{"formula": "Y2Sc4Sn3O2", "sg": "I4/mmm", "xc": "r2SCAN meta-GGA", "elastic constant (C11) [GPa]": 157, "elastic constant (C12) [GPa]": 74.2, "elastic constant (C13) [GPa]": 42.4, "elastic constant (C33) [GPa]": 160, "elastic constant (C44) [GPa]": 48.2, "elastic constant (C66) [GPa]": 83.1}
{"formula": "La2Nb2N3", "sg": "C2/m", "xc": "r2SCAN meta-GGA", "elastic constant (C11) [GPa]": 235, "elastic constant (C12) [GPa]": 108, "elastic constant (C13) [GPa]": 102, "elastic constant (C22) [GPa]": 215, "elastic constant (C23) [GPa]": 64.4, "elastic constant (C33) [GPa]": 245}
{"formula": "V2W5", "sg": "C2/m", "xc": "r2SCAN meta-GGA", "elastic constant (C11) [GPa]": 465, "elastic constant (C12) [GPa]": 183, "elastic constant (C13) [GPa]": 203, "elastic constant (C22) [GPa]": 487, "elastic constant (C23) [GPa]": 184, "elastic constant (C33) [GPa]": 468}
{"formula": "HfTa6Mo2", "sg": "C2/m", "xc": "r2SCAN meta-GGA", "elastic constant (C11) [GPa]": 311, "elastic constant (C12) [GPa]": 140, "elastic constant (C13) [GPa]": 140, "elastic constant (C22) [GPa]": 318, "elastic constant (C23) [GPa]": 145, "elastic constant (C33) [GPa]": 300}
{"formula": "eta-Fe2C", "xc": "r2SCAN meta-GGA", "elastic constant (C11) [GPa]": 349, "elastic constant (C12) [GPa]": 179, "elastic constant (C13) [GPa]": 177, "elastic constant (C22) [GPa]": 377, "elastic constant (C23) [GPa]": 153, "elastic constant (C33) [GPa]": 397}
{"formula": "C16H16O2S", "sg": "P-1", "xc": "r²SCAN+rVV10", "elastic constant (C45) [GPa]": 0.4, "elastic constant (C46) [GPa]": 1.8, "elastic constant (C56) [GPa]": -2.2}
{"formula": "Ag6NiF8", "sg": "R-3", "xc": "r²SCAN+U", "elastic constant (C11) [GPa]": 97.9, "elastic constant (C12) [GPa]": 63.4, "elastic constant (C13) [GPa]": 69.9, "elastic constant (C33) [GPa]": 108, "elastic constant (C44) [GPa]": 17.3, "elastic constant (C14) [GPa]": -5.5}
{"formula": "BaV2O6", "sg": "C2/m", "xc": "r2SCAN meta-GGA", "remark": "elastically unstable", "elastic constant (C46) [GPa]": 25.7}
{"formula": "Sc4RhAu2Zn", "sg": "R-3m", "xc": "r2SCAN meta-GGA", "elastic constant (C11) [GPa]": 173, "elastic constant (C12) [GPa]": 89.6, "elastic constant (C13) [GPa]": 72.8, "elastic constant (C33) [GPa]": 194, "elastic constant (C44) [GPa]": 29.4, "elastic constant (C14) [GPa]": -8.4}
{"formula": "Au3InBi", "sg": "P21/m", "xc": "r2SCAN meta-GGA", "remark": "elastically unstable", "elastic constant (C44) [GPa]": -9.8, "elastic constant (C55) [GPa]": 20.7, "elastic constant (C66) [GPa]": -2.3, "elastic constant (C15) [GPa]": -7.0, "elastic constant (C25) [GPa]": 6.9, "elastic constant (C35) [GPa]": 7.1}
{"formula": "Cu2CdGeTe3Se", "sg": "Cm", "xc": "r²SCAN+rVV10", "elastic constant (C46) [GPa]": -0.3}
{"formula": "Tl2Sn2S5", "sg": "C2/c", "xc": "r²SCAN+rVV10", "elastic constant (C46) [GPa]": 1.8}
{"formula": "LiNb3O8", "sg": "Cmcm", "xc": "r2SCAN meta-GGA", "remark": "elastically unstable", "elastic constant (C44) [GPa]": 29.9, "elastic constant (C55) [GPa]": 20.6, "elastic constant (C66) [GPa]": -4.3}
{"formula": "CoRhGa2", "sg": "P4/mmm", "xc": "r2SCAN meta-GGA", "elastic constant (C11) [GPa]": 284, "elastic constant (C12) [GPa]": 138, "elastic constant (C13) [GPa]": 157, "elastic constant (C33) [GPa]": 253, "elastic constant (C44) [GPa]": 103, "elastic constant (C66) [GPa]": 96.8}
{"formula": "BaZnSn2F8", "sg": "P-1", "xc": "r²SCAN+rVV10", "elastic constant (C11) [GPa]": 65.6, "elastic constant (C12) [GPa]": 28.6, "elastic constant (C13) [GPa]": 14.2, "elastic constant (C22) [GPa]": 43.1, "elastic constant (C23) [GPa]": 21.3, "elastic constant (C33) [GPa]": 76.4}
{"formula": "Sc3IrGa2AlGe2", "sg": "Amm2", "xc": "r2SCAN meta-GGA", "elastic constant (C11) [GPa]": 223, "elastic constant (C12) [GPa]": 74.2, "elastic constant (C13) [GPa]": 73.4, "elastic constant (C22) [GPa]": 195, "elastic constant (C23) [GPa]": 62.0, "elastic constant (C33) [GPa]": 193}
{"formula": "MgPd4GaAl2", "sg": "R-3m", "xc": "r2SCAN meta-GGA", "elastic constant (C11) [GPa]": 232, "elastic constant (C12) [GPa]": 114, "elastic constant (C13) [GPa]": 98.4, "elastic constant (C33) [GPa]": 245, "elastic constant (C44) [GPa]": 40.5, "elastic constant (C14) [GPa]": -21.2}
{"formula": "Sc4Bi2N", "sg": "I4/mmm", "xc": "r2SCAN meta-GGA", "elastic constant (C11) [GPa]": 150, "elastic constant (C12) [GPa]": 42.5, "elastic constant (C13) [GPa]": 38.9, "elastic constant (C33) [GPa]": 163, "elastic constant (C44) [GPa]": 22.2, "elastic constant (C66) [GPa]": 57.8}
{"formula": "Sr2FeAuO6", "sg": "C2/m", "xc": "r²SCAN+U", "elastic constant (C44) [GPa]": 5.3, "elastic constant (C55) [GPa]": 70.8, "elastic constant (C66) [GPa]": 11.4, "elastic constant (C15) [GPa]": 5.4, "elastic constant (C25) [GPa]": -3.9, "elastic constant (C35) [GPa]": -13.4}
{"formula": "CaVP2O7", "sg": "P-1", "xc": "r²SCAN+U", "elastic constant (C44) [GPa]": 41.1, "elastic constant (C55) [GPa]": 56.7, "elastic constant (C66) [GPa]": 59.0, "elastic constant (C14) [GPa]": -6.3, "elastic constant (C15) [GPa]": -10.6, "elastic constant (C16) [GPa]": 2.1}
{"formula": "Ba3Ga2NbO9", "sg": "P-3m1", "xc": "r2SCAN meta-GGA", "elastic constant (C11) [GPa]": 281, "elastic constant (C12) [GPa]": 105, "elastic constant (C13) [GPa]": 93.6, "elastic constant (C33) [GPa]": 294, "elastic constant (C44) [GPa]": 74.9, "elastic constant (C14) [GPa]": 16.6}
{"formula": "Nb2AuIn", "sg": "I4/mmm", "xc": "r2SCAN meta-GGA", "elastic constant (C11) [GPa]": 199, "elastic constant (C12) [GPa]": 182, "elastic constant (C13) [GPa]": 120, "elastic constant (C33) [GPa]": 245, "elastic constant (C44) [GPa]": 98.1, "elastic constant (C66) [GPa]": 74.6}
{"formula": "Sr3Zn4Ga2", "sg": "C2/m", "xc": "r2SCAN meta-GGA", "elastic constant (C46) [GPa]": -1.4}
{"formula": "C10H12ClNO2", "sg": "P-1", "xc": "r²SCAN+rVV10", "elastic constant (C45) [GPa]": -1.8, "elastic constant (C46) [GPa]": 1.1, "elastic constant (C56) [GPa]": 0.7}